DFT results

When Si4AsN3O2 in P1, No. 1 (P1 order with 42% unlike pairs) is calculated with PBEsol, the total energy with respect to the P1 configuration with 54% unlike-atom pairs is -22.78 meV atom⁻¹.